First-principles data

SnS₃ (space group P2₁/m) by r2SCAN+rVV10 → bulk modulus 28 GPa
(023) boron oxide surface (space group Cc) by r²SCAN → surface energy 0.8 J/m2 [observed: B2O3 (phase not stated): mean surface energy 0.096 J/m² (solid)]
MgZrSe₃ (space group Imma) by r2SCAN+rVV10 → volume 25 Å³/atom
Sr₃MnO₄ (space group Pca2₁) by r²SCAN → magnetic moment 0.0 μB/atom